DFT results

At the DFT (r2SCAN) level, La3Pt4In4 [Immm] shows a bare Drude plasma energy of 3.41 eV, a lowest bare plasma energy over all polarisations of 2.75 eV, a lowest plasmon energy ħω_pl of 12.25 eV, a solar-weighted absorptance of an optically thick sample of 43 %, a T_lum (film thickness 10 nm) of 29 % and a spectral width of the indefinite-permittivity range of 0.00 eV. According to DFT (r2SCAN), LaYCu4 [Immm] has a bare Drude plasma energy of 4.48 eV, a lowest bare plasma energy over all polarisations of 3.32 eV, a lowest plasmon energy ħω_pl of 11.96 eV, a Q_LSP (−ε′/ε″) at 633 nm of 1.6, a solar-weighted absorptance of an optically thick sample of 30 % and a T_lum (film thickness 10 nm) of 50 %. According to DFT (r2SCAN), orthorhombic ordered In₀.₂Ga₀.₈ [Fmmm] has a bare Drude plasma energy of 10.79 eV, a lowest bare plasma energy over all polarisations of 10.31 eV, a lowest plasmon energy ħω_pl of 12.95 eV, a Q_LSP (−ε′/ε″) at 633 nm of 2.4, a solar-weighted absorptance of an optically thick sample of 9 % and a T_lum (film thickness 10 nm) of 9 %. According to DFT (r2SCAN), cubic YNiRhIn [F4̄3m] has a bare Drude plasma energy of 5.01 eV, a lowest plasmon energy ħω_pl of 13.03 eV, a Q_LSP (−ε′/ε″) at 633 nm of 0.10, a solar-weighted absorptance of an optically thick sample of 41 %, a T_lum (film thickness 10 nm) of 32 % and a mean imaginary dielectric constant ε₂ due to interband transitions at wavelengths of 800 to 2500 nm of 28. According to DFT (r2SCAN), orthorhombic Y₃Mg₂Ru [Cmmm] has a bare Drude plasma energy of 2.64 eV, a lowest bare plasma energy over all polarisations of 2.40 eV, a lowest plasmon energy ħω_pl of 11.49 eV, a solar-weighted absorptance of an optically thick sample of 44 %, a T_lum (film thickness 10 nm) of 25 % and a spectral width of the indefinite-permittivity range of 0.00 eV. According to DFT (r2SCAN), hexagonal TiNbB₄ [P6/mmm] has a bare Drude plasma energy of 6.78 eV, a lowest bare plasma energy over all polarisations of 6.70 eV, a lowest plasmon energy ħω_pl of 23.32 eV, a Q_LSP (−ε′/ε″) at 633 nm of 0.35, a solar-weighted absorptance of an optically thick sample of 37 % and a T_lum (film thickness 10 nm) of 30 %. According to DFT (r2SCAN), rhombohedral Hf₂InC (hafnium indium carbide) [R3m] has a bare Drude plasma energy of 4.00 eV, a lowest bare plasma energy over all polarisations of 1.43 eV, a lowest plasmon energy ħω_pl of 15.59 eV, a solar-weighted absorptance of an optically thick sample of 48 %, a T_lum (film thickness 10 nm) of 30 % and a spectral width of the indefinite-permittivity range of 0.09 eV. According to DFT (r2SCAN), cubic ScMgCu₂ [Fm3̄m] has a bare Drude plasma energy of 5.81 eV, a lowest plasmon energy ħω_pl of 12.88 eV, a Q_LSP (−ε′/ε″) at 633 nm of 1.2, a solar-weighted absorptance of an optically thick sample of 31 %, a T_lum (film thickness 10 nm) of 53 % and a mean imaginary dielectric constant ε₂ due to interband transitions at wavelengths of 800 to 2500 nm of 29. At the DFT (r2SCAN) level, orthorhombic ordered HfGa₀.₅Al₀.₅ [Amm2] shows a bare Drude plasma energy of 5.10 eV, a lowest bare plasma energy over all polarisations of 3.82 eV, a lowest plasmon energy ħω_pl of 17.09 eV, a solar-weighted absorptance of an optically thick sample of 47 %, a T_lum (film thickness 10 nm) of 30 % and a spectral width of the indefinite-permittivity range of 0.00 eV. At the DFT (r2SCAN) level, orthorhombic NiZn₂ [Pnma] shows a bare Drude plasma energy of 5.76 eV, a lowest bare plasma energy over all polarisations of 4.47 eV, a lowest plasmon energy ħω_pl of 13.63 eV, a Q_LSP (−ε′/ε″) at 633 nm of 0.52, a solar-weighted absorptance of an optically thick sample of 35 % and a T_lum (film thickness 10 nm) of 32 %. According to DFT (r2SCAN), orthorhombic Ca₃Ni₄P₄ [Immm] has a bare Drude plasma energy of 3.61 eV, a lowest bare plasma energy over all polarisations of 3.26 eV, a lowest plasmon energy ħω_pl of 17.28 eV, a solar-weighted absorptance of an optically thick sample of 50 %, a T_lum (film thickness 10 nm) of 40 % and a spectral width of the indefinite-permittivity range of 0.00 eV. According to DFT (r2SCAN), orthorhombic BaAg₂Ga₃ [Cmcm] has a bare Drude plasma energy of 3.01 eV, a lowest bare plasma energy over all polarisations of 2.04 eV, a lowest plasmon energy ħω_pl of 10.87 eV, a Q_LSP (−ε′/ε″) at 633 nm of 0.16, a solar-weighted absorptance of an optically thick sample of 38 % and a T_lum (film thickness 10 nm) of 19 %. At the r2SCAN+rVV10 level, monoclinic Tl₂AgHg₂Br₈ [C2/m] shows a bare Drude plasma energy of 1.31 eV, a lowest bare plasma energy over all polarisations of 0.06 eV, a lowest plasmon energy ħω_pl of 0.93 eV, an interband threshold energy Eib of 1.21 eV, an extent of the optically clear region above the plasmon energy of 0.28 eV and a solar-weighted absorptance of an optically thick sample of 81 %. According to DFT (r2SCAN), tetragonal SrLaMgIn [P4mm] has a bare Drude plasma energy of 2.74 eV, a lowest bare plasma energy over all polarisations of 2.42 eV, a lowest plasmon energy ħω_pl of 9.94 eV, a Q_LSP (−ε′/ε″) at 633 nm of 0.34, a solar-weighted absorptance of an optically thick sample of 40 % and a T_lum (film thickness 10 nm) of 29 %. At the DFT (r2SCAN) level, tetragonal Ti₂NbGa [P4/mmm] shows a bare Drude plasma energy of 3.74 eV, a lowest bare plasma energy over all polarisations of 3.33 eV, a lowest plasmon energy ħω_pl of 18.29 eV, a solar-weighted absorptance of an optically thick sample of 40 %, a T_lum (film thickness 10 nm) of 19 % and a spectral width of the indefinite-permittivity range of 0.00 eV. At the DFT (r2SCAN) level, rhombohedral V₂CS [R3̄m] shows a bare Drude plasma energy of 2.93 eV, a lowest bare plasma energy over all polarisations of 1.49 eV, a lowest plasmon energy ħω_pl of 23.61 eV, a solar-weighted absorptance of an optically thick sample of 44 %, a T_lum (film thickness 10 nm) of 27 % and a spectral width of the indefinite-permittivity range of 0.00 eV. According to DFT (r2SCAN), Heusler Ni₂MnIn has a bare Drude plasma energy of 6.76 eV, a lowest plasmon energy ħω_pl of 13.73 eV, a Q_LSP (−ε′/ε″) at 633 nm of 0.18, a solar-weighted absorptance of an optically thick sample of 40 %, a T_lum (film thickness 10 nm) of 36 % and a mean imaginary dielectric constant ε₂ due to interband transitions at wavelengths of 800 to 2500 nm of 9.2. At the DFT (r2SCAN) level, hexagonal Mg₂NiAl₃ [P6₃/mmc] shows a bare Drude plasma energy of 5.17 eV, a lowest bare plasma energy over all polarisations of 4.44 eV, a lowest plasmon energy ħω_pl of 15.13 eV, a Q_LSP (−ε′/ε″) at 633 nm of 0.32, a solar-weighted absorptance of an optically thick sample of 33 % and a T_lum (film thickness 10 nm) of 14 %. At the DFT (r2SCAN) level, In8GaBi2 [Immm] shows a bare Drude plasma energy of 5.57 eV, a lowest bare plasma energy over all polarisations of 5.33 eV, a lowest plasmon energy ħω_pl of 11.55 eV, a Q_LSP (−ε′/ε″) at 633 nm of 1.5, a solar-weighted absorptance of an optically thick sample of 18 % and a T_lum (film thickness 10 nm) of 14 %. At the DFT (r2SCAN) level, tetragonal MnRhCuZn [I4̄m2] shows a bare Drude plasma energy of 3.35 eV, a lowest bare plasma energy over all polarisations of 3.18 eV, a lowest plasmon energy ħω_pl of 12.49 eV, a Q_LSP (−ε′/ε″) at 633 nm of 0.17, a solar-weighted absorptance of an optically thick sample of 38 % and a T_lum (film thickness 10 nm) of 16 %. According to DFT (r2SCAN), monoclinic Mg₆GaAl₂ [C2/c] has a bare Drude plasma energy of 5.20 eV, a lowest bare plasma energy over all polarisations of 4.44 eV, a lowest plasmon energy ħω_pl of 12.38 eV, a Q_LSP (−ε′/ε″) at 633 nm of 1.6, a solar-weighted absorptance of an optically thick sample of 16 % and a T_lum (film thickness 10 nm) of 15 %. According to DFT (r2SCAN), tetragonal BaAg₂GeAs [I4mm] has a bare Drude plasma energy of 4.03 eV, a lowest bare plasma energy over all polarisations of 3.82 eV, a lowest plasmon energy ħω_pl of 11.87 eV, a solar-weighted absorptance of an optically thick sample of 55 %, a T_lum (film thickness 10 nm) of 38 % and a spectral width of the indefinite-permittivity range of 0.01 eV. According to DFT (r2SCAN), orthorhombic Ta₆NbMo₅ [Cmmm] has a bare Drude plasma energy of 6.82 eV, a lowest bare plasma energy over all polarisations of 6.19 eV, a lowest plasmon energy ħω_pl of 14.74 eV, a Q_LSP (−ε′/ε″) at 633 nm of 0.18, a solar-weighted absorptance of an optically thick sample of 33 % and a T_lum (film thickness 10 nm) of 26 %. At the DFT (r2SCAN) level, tetragonal GdCu₂Si₂ [I4/mmm] shows a bare Drude plasma energy of 4.82 eV, a lowest bare plasma energy over all polarisations of 4.72 eV, a lowest plasmon energy ħω_pl of 16.42 eV, a solar-weighted absorptance of an optically thick sample of 47 %, a T_lum (film thickness 10 nm) of 27 % and a spectral width of the indefinite-permittivity range of 0.00 eV.